Computed values

crystal & case & method & remark & surface stress along the cell's 5.09 Å edge (positive if tensile) [N/m] & surface stress perpendicular to the cell's 5.09 Å edge (positive if tensile) [N/m] & magnitude of the shear surface stress along the cell's 5.09 Å edge [N/m] \\
\hline
a free-standing (011) film of 4 cation layers cut from monoclinic (P21/c) HfO2 & bare & r²SCAN+rVV10 & not checked against measurements & -2.35 & 1.57 & 0.53 \\